With PBEsol, we obtain for a neutral Mn-on-Co antisite in Mn2Co2N (Cmmm) (25-atom cell) (remark: doubtful) a density of states within about 0.4 eV of the Fermi energy of 0.828 states/eV per atom, an electron spin polarization in an energy window around EF of 15.47 %, a total magnetization of the cell of 30.23 μ_B and a max. atomic spin moment ms of 2.118 μ_B.